Calculated properties

Task: estimate the r²SCAN+rVV10 result for orthorhombic Cs<sub>3</sub>GaTe<sub>4</sub> (space group Imm2).
Answer: principal EFG component V<sub>zz</sub> at the Ga site 7.36 ×10²¹ V/m², quadrupole asymmetry parameter for gallium 0.88, Ga NQCC (absolute value) 30.4 MHz and Ga NQR frequency ν<sub>NQR</sub> (highest line) 17.1 MHz

Task: estimate the r2SCAN result for ZnIn5Ga (space group C2/c).
Answer: electronic DOS at the Fermi energy 0.40 per eV per atom